Calculated properties

GGA-PBEsol gives a (001) slab of SnGeO4 [P-42_1m] (6.1-Å-thick slab) an EA of 6.54 eV.
PBE+D3(BJ) predicts that a (11-20) slab of Al5P3As2 [R3m] (7.9-Å-thick slab) has an EA of 4.29 eV.
GGA-PBEsol predicts that the (11-20) surface of GaAl2P3 [P3m1] (7.7 Å film) has an EA of 4.40 eV.
r2SCAN+D4 gives neutral antisite Se on the Te sublattice (site 3 of 8) in a sheet of Bi5SbSeTe8 (30-site supercell) an EA of 4.41 eV.
HSE06@PBE predicts that a sheet of Ge2SSe [Pmc21] (1 layer) has an EA of 3.10 eV.
r²SCAN predicts that a (100) slab of SrCl2 [Pnnm] (16.5-Å-thick slab) has an EA of 2.11 eV.
PBE+D4 predicts that the (110) surface of CsCl-type RbI [Pm-3m] (18.5 Å film) has an EA of 1.67 eV. Measurements on RbI (Fm-3m) find an electron affinity of 1.2 eV.
HSE06@PBE predicts that a 2D sheet of As4S3Se3 [Cm] (2-layer stack) (remark: doubtful) has an EA of 4.25 eV.
GGA-PBEsol predicts that a (110) slab of chalcopyrite MgSiN2 (6.5-Å-thick slab) has an EA of 2.91 eV.
HSE06@PBE gives a (11-20) slab of CsNaCl2 [R-3m] (6.7-Å-thick slab) an EA of 1.28 eV.
GGA-PBE predicts that a (110) slab of Cu4OSe [P-43m] (6.6-Å-thick slab) has an EA of 4.52 eV.
GGA-PBEsol gives a (11-20) slab of ScZnInO4 [R3m] (6.8-Å-thick slab) an EA of 3.65 eV.
rSCAN gives a (11-20) slab of ScAlN2 [R3m] (6.6-Å-thick slab) an EA of 2.18 eV.
HSE predicts that a (11-20) slab of MgGeN2 [P3m1] (8.1-Å-thick slab) has an EA of 3.83 eV.
GGA-PBE gives a neutral missing S atom (site 5 of 8) in a sheet of BiIr2NbS8 (36-site supercell) (remark: doubtful) an EA of 5.72 eV.
PBE+D3(BJ) gives a sheet of Sb4SSe2Te3 [Cm] (3 layers) (remark: doubtful) an EA of 4.85 eV.
GGA-PBE predicts that a (001) slab of galena (PbS) [Fm-3m] (9.0-Å-thick slab) has an EA of 3.50 eV. Experimentally, PbS (Fm-3m) has an electron affinity of 4.6 eV (300 K).
HSE predicts that a (010) slab of YScO3 [P2_1/m] (5.6-Å-thick slab) has an EA of 1.20 eV.
GGA-PBEsol gives a (10-10) slab of InVC2 [P6_3mc] (8.9-Å-thick slab) an EA of 4.89 eV.
r2SCAN+D3(BJ) gives a (110) slab of Li2ClF [P4/mmm] (16.5-Å-thick slab) an EA of 0.76 eV.
r2SCAN+D3(BJ) predicts that a 2D sheet of NbOI2 [C2] (3-layer stack) has an EA of 4.36 eV.
HSE predicts that a sheet of Al2Ga2Te2SeS (remark: doubtful) has an EA of 3.48 eV.
GGA-PBEsol predicts that a (110) slab of chalcopyrite CuGaSe2 (5.9-Å-thick slab) has an EA of 4.76 eV. In the lab, CuGaSe2 (I-42d) shows an electron affinity of 4 eV.
LDA predicts that the (11-20) surface of InAl2P2As [P3m1] (4.0 Å film) has an EA of 4.09 eV.